| formula | space group | system | functional | remark | result |
|---|---|---|---|---|---|
| wurtzite AlN | P63mc | Ca on Al's site next to Li on Al's site, charge -2, spin 1/2, about Cs symmetry | r2SCAN on HSE06 geometries | - | integrated spin density summed over all Al sites 0.00 electrons; integrated spin density summed over all Ca sites 0.04 electrons; integrated spin density summed over all Li sites 0.00 electrons; integrated spin density summed over all N sites 0.96 electrons |
| clean Au(111) | - | ordered monolayer of the alcohol C18H38O (R-OH → RO* + ½ H2, R = octadecyl), 5.49 molecules per square nanometre, with 2 in the computational cell | r2SCAN+rVV10 on rev-vdW-DF2 geometries | not checked against measurements; without the herringbone reconstruction | SAM formation energy per molecule vs the unfunctionalized surface and gas-phase precursor (negative if exothermic) -0.70 eV; work function Φ of the uncoated substrate 5.28 eV |
| zinc blende Si₀.₅Ge₀.₅ | No. 216 | P–O complex (P_Ge–Oᵢ), ordered alloy, q = -1, C2v point symmetry | HSE06 at r2SCAN's lattice | - | average O–Si bond length (2 bonds of the defect O, 64-site supercell, single k-point) 1.722 Å; average P–Si bond length (2 bonds of the defect P, 64-site supercell, single k-point) 2.284 Å |
| isolated slab of 6 cation layers cleaved from bulk rutile TiO₂ (P42/mnm) along the (110) plane | - | 2×1 surface cell, unpassivated surfaces, 1 Sr_Ti and 1 V_O per 38 Å² supercell, dopants in the first (outermost) cation layer | one-shot HSE06 on r2SCAN+rVV10 orbitals and geometries | not checked against measurements; one-shot gaps come out too wide in this compound; the k-mesh can miss a band edge | EEA at the dopant-side face 3.32 eV; EA (far face) 4.47 eV; calculated Eg (counting any surface states) 3.86 eV |
| titanium monosilicide (TiSi) | No. 62 | W diffusing by the vacancy mechanism, substituting for Ti, with an Ti vacancy partner, cell setting b < c < a | r2SCAN | - | QTAIM (Bader) net atomic charge of W at the saddle point -0.07 e; magnetic moment of W at the transition state 0 μ_B; saddle-point relaxation volume 5.1 Å³; shortest W–Si separation in the transition-state geometry 2.35 Å; shortest W–Ti separation in the transition-state geometry 2.63 Å |
| 2H-tungsten diselenide | No. 194 | Ti at the W position (Ti_W), M_tot = 1 μ_B at q = -1, M_tot = 0 μ_B at q = -2 | r2SCAN | an unsure charge correction; such values missed their lab check | energy released on relaxing charge state -1 from the equilibrium geometry of charge state -2 to its own 0.02 eV; S (q = -1, from the q = -2 geometry) 0.92; effective phonon energy at charge -1, -1/-2 configuration coordinate 16 meV; energy released on relaxing charge state -2 from the equilibrium geometry of charge state -1 to its own 0.02 eV; S (q = -2, from the q = -1 geometry) 0.94; effective phonon energy at charge -2, -1/-2 configuration coordinate 16 meV |
| CoYGe₂ | No. 63 | - | r2SCAN | not checked against measurements | Ge s contribution to the projected density of states at the Fermi level 3 %; PDOS_Ge-p(EF)/ΣPDOS(EF) 23 %; Ge-d fraction of the projected DOS at the Fermi energy 1 % |
| amorphous SiOₓ with x = 1.75 (modelled as Si40O70) | - | one He atom, at one cell's bottleneck, in a ring of 10 Si and 9 O atoms, centred 2.19 Å from the nearest atom of the undisturbed glass, closest contact He to O 2.36 Å, at the transition state | r2SCAN+rVV10 | the glass is a bond-switching model | ω_harm of the guest (highest mode, fixed host) 460 1/cm; 2nd highest harmonic frequency from the guest-only partial Hessian 240 1/cm |
| Ru at the Rh(111)‖3C-SiC(111) coincidence interface, SiC being Si-terminated | - | solute coverage 1 atom per 0.75 nm², 4:3 coincidence cell, 30° rotation, SiC strained 0.7% and 0.7% | r2SCAN | this method missed its lab check; an idealized interface, with no sites tried inside the SiC; the conductor would break within itself first | Δ(2γ_int) per solute atom in the Rice-Wang model, solute on the Rh fracture surface (negative = embrittling) -0.10 eV; segregation-induced change in ideal work of fracture per unit area, solute ending up on the Rh fracture surface -0.02 J/m² |
| α-aluminum oxide | No. 167 | Ca–F complex (Ca_Al–F_O), charge +1, spin 1/2, about C1 symmetry, nucleus: O with 4 Al at 1.87 to 2.17 Å and 1 O at 2.12 Å, with the most spin | HSE06 | - | principal component of A(¹⁷O) with the smallest absolute value 20.3 MHz; principal component of A(¹⁷O) with the second-largest magnitude 20.5 MHz; ¹⁷O HFC principal value Aii (greatest in magnitude) -221 MHz; core correction A1c to the ¹⁷O Fermi-contact hyperfine coupling 67.7 MHz |
| GaN | P63mc | Na on Ga's site at the threading edge (a-type) dislocation, Burgers vector 1/3⟨11-20⟩, line along [0001], glide plane (1-100), core structure: 8 ring, one defect per 10.4 Å of line | HSE06 on r2SCAN geometries | the same calculation in r2SCAN missed its lab check in Si; the clean core has a lower form, which was corrected for; the core shifts or is rebuilt, so it depends on the defects' spacing | defect–dislocation binding energy at midgap EF, q = -1 at the core and q = -2 in the bulk, positive for attraction 2.67 eV; dislocation binding energy of the defect with charge 0, positive if attractive 3.43 eV; dislocation binding energy of the defect with charge -1, positive if attractive 3.20 eV; dislocation binding energy of the defect with charge -2, positive if attractive 2.29 eV |
| gaseous SiEt2Cl | - | name: chlorodiethylsilicon | binary-encounter-Bethe (BEB) theory on G0W0 levels//ωB97X-D3(BJ) | this method missed its lab check | maximum total electron ionization cross section σ_max 19.2 Å² |
| polar Pca21 HfO₂ containing 12.5 Y atoms per 100 cation sites and 3.12 compensating vacancies per 100 O sites (dopants successively filling adjacent cation sheets normal to [001]) | - | uniform switching with interconversion of polar and spacer layers, Hf₂₈Y₄O₆₂ supercell, no external stress | r2SCAN+rVV10 | a more distorted form of the stress-free polar phase is lower | volume per cation site at the transition state 33.93 Å³; calculated Eg (at the transition state) 4.22 eV |
| amorphous mixed oxide of indium, gallium and zinc in the atomic proportions 3:1:1 | - | In atom (bonded to 6 O at 2.07 to 2.35 Å) (the higher in coupling of 2 such), defect-free, melt-quenched sample 7 | r2SCAN with semicore states | such values missed their lab check, which had only other elements; a learned potential made the glass; the sign means little, as η is near 1 | ¹¹⁵In NMR quadrupolar coupling parameter C_Q 225 MHz |
| antipolar Pbca-ZrO₂ with 6.25% of the host cations replaced by lutetium and 1.56% of the oxygen sites left vacant to compensate | - | lattice-matched to the polar phase's (111) plane under 0% biaxial strain, own minimum-energy orientation, cation disorder from a single Zr₃₀Lu₂O₆₃ SQS | r2SCAN+rVV10 | not checked against measurements | energy difference from the polar Pca2_1 film, E − E_film(Pca2_1) -9.7 meV per formula unit |
| reaction iPr-amd* → CH3CH(CH3)NC(CH3)NC(CH3)CH3* + H* on Al-terminated NiAl(100) | - | iPr-amd: N,N'-diisopropylacetamidinate | harmonic transition-state theory on RPBE//rev-vdW-DF2 | - | log10(kf/s⁻¹) at 200 °C 2.1; log10(kf/s⁻¹) at 300 °C 3.8; log10(kf/s⁻¹) at 400 °C 5.0; log10 kb (s⁻¹ per site, unit coverages) at 300 °C 2.9 |
| Cu diffusion along the coincidence interface of Ru(0001) with Si-terminated 3C-SiC(111) | - | lattices matched 4:3 by surface cells, in-plane rotation 30°, SiC lattice strained to fit by 1.4% and 1.4% | PBEsol | the same calculation in r2SCAN missed its lab check; an idealized interface; metastable, as the host can rebuild around the defect | [21̄1̄0] diffusion activation energy, migration plus any defect formation 3.47 eV; [011̄0] diffusion activation energy, migration plus any defect formation 3.47 eV; change in diffusion activation energy from bulk to boundary (direction of lowest activation energy) -1.55 eV; activation energy in the easiest direction minus the bulk value, plus the segregation energy -2.33 eV |
| O vacancy close to the o-HfO₂(100)/a-Al₂O₃ heterointerface | - | 5.9 Å deep on the o-HfO₂ side of interface 1, site bound to 3 Hf | HISS | one site in one model; a metastable level in HSE06; the same calculation in HSE06 missed its lab check | (+1/0) charge transition level above the VBM of orthorhombic HfO₂ 4.82 eV; (0/-1) charge transition level above the VBM of orthorhombic HfO₂ 6.07 eV; (-1/-2) charge transition level above the VBM of orthorhombic HfO₂ 5.92 eV |
| gaseous Ti(CH2tBu)Cl3 | - | name: trichloro(neopentyl)titanium | r2SCAN-D4//ωB97X-D3(BJ) | not checked against measurements | ionization energy without geometry relaxation 9.43 eV; vertical electron affinity (VEA) 1.43 eV; EA_adiab 1.95 eV; negative-ion vertical detachment energy 2.26 eV |
| amorphous mixed oxide of indium, gallium and zinc in the atomic proportions 10:1:1 | - | In atom (neighbours O at 2.08, 2.12, 2.13, 2.16 and 2.19 Å; nearest metal In at 3.07 Å; 2.2 Å from the defect) at an O vacancy (charge +1; the missing O was bonded to 2 In and 1 Ga; nearest metals In at 1.8 Å, In at 2.2 Å, Ga at 2.8 Å, In at 3.2 Å and In at 3.5 Å) | r2SCAN | a learned potential made the glass; it may ionize in a larger cell; this form is never the stable one in HSE06 | Ns↑ − Ns↓ in the atom's PAW sphere 0.004 electrons; p component of the local spin magnetization in the PAW sphere 0.006 electrons; d-orbital spin population in the atom's PAW sphere 0.005 electrons |
| beta-silicon nitride | - | Re at the Si position (Re_Si), charge 0, spin 1/2, about Cs symmetry, nucleus: Si with 4 N at 1.72 to 1.74 Å, 3.31 Å from the atom with the most spin, mean of 2 alike | HSE06 | the isotropic part lacks core polarization | ²⁹Si isotropic hf coupling (Axx + Ayy + Azz)/3 -29.8 MHz; axial component b of the ²⁹Si hyperfine tensor (A∥ = a + 2b) -1.91 MHz |
| gaseous Cr(CO)4(PH3) | - | name: tetracarbonyl(phosphine)chromium | ωB97M-V//ωB97X-D3(BJ) | - | Cr 3d AO contribution to the ionized MO (vertical ionization) 74 %; O 2p AO contribution to the ionized MO (vertical ionization) 13 %; C 2p AO contribution to the ionized MO (vertical ionization) 8 %; rms radius of the hole orbital for vertical ionization 1.6 Å |
| Si diffusion along the Σ7 (21-30)[0001] symmetric tilt grain boundary in hcp Ru | - | - | PBEsol | the same calculation in r2SCAN missed its lab check; may depend on the cell's width | change in diffusion activation energy from bulk to boundary (direction of lowest activation energy) -2.55 eV; activation energy in the easiest direction minus the bulk value, plus the segregation energy -3.98 eV |
| clean Ta(110) | - | reaction N2H4 → NHNH2* + H* (dissociative adsorption), 1.23 nm² slab cell | RPBE//r2SCAN+rVV10 | not checked against measurements | precursor-state adsorption energy before reaction (negative = bound) -0.94 eV; energy of the product relative to the separated reactants -2.57 eV |